Calculated properties

Mg2PbBi2 (P-3m1, trigonal) by HSE06 with spin-orbit coupling → SOC-induced band gap narrowing (HSE06) 0.66 eV